[HSE06] Pb3ZnS2Se2 (Pmm2, orthorhombic): calculated band gap = 0.6 eV
[HSE06] Cd2HgBe2Te5 (R3m): calculated band gap = 1.5 eV
[HISS] O (P42/mnm, tetragonal), at a pressure of 4.5 GPa: calculated band gap = 4.1 eV
[HSE06] NbSnAsO6 (P312, trigonal): calculated band gap = 2.4 eV
[r2SCAN] scheelite-type LaAsO4: calculated band gap = 4.9 eV
[RS-DDH] MgSiO3 post-perovskite (Cmcm), +2% uniaxial strain along [010], other dimensions held: calculated band gap = 8.0 eV [experimental value: unstrained MgSiO3 (enstatite, Pbca): band gap 8.8 eV (300 K, normal-incidence specular reflectance)]
[AM05] BaHfP2O8 (P-3m1), -0.75% biaxial strain in the (0001) plane: calculated band gap = 4.6 eV
[HSE06] TiPS (Immm, orthorhombic): calculated band gap = 0.0 eV
[PBEsol+DMFT] MnLiO2 (P2/c, monoclinic): calculated band gap = 2.0 eV
[HSE06] Ti3ZrC2As2 (P3m1): calculated band gap = 0.0 eV
[vdW-DF-cx] Cd3BeS3Se (P3m1, trigonal), at a pressure of 1 GPa: calculated band gap = 0.9 eV
[TASK] B3As2Sb (I-4m2, tetragonal), [001], [110] shear strain component = +6.75%: calculated band gap = 0.6 eV